First-principles data

Task: estimate the PW91 result for ordered Al4Sb0.5As2.5Bi (I-42m) (remark: doubtful: it includes the strain energy of another functional's geometry).
Answer: Al4Sb3Bi–Al4As3Bi mixing energy (P-4m2 endmembers as reference) 9.723 meV per atom